At the LAK level, Sc₄P₃S (Pm3̄m) (remark: doubtful: it includes the strain energy of another functional's geometry) shows a ScS–ScP mixing energy (Fm3̄m endmembers as reference) of -60.87 meV per atom.